Formula; Symmetry; Method; Mean distance from the Pt site to its 10 nearest neighbours [Å]
PtCo2Cu2Al5; C2/m; r²SCAN; 2.584
Zr2CoPtSi2; C2/m; r²SCAN; 2.723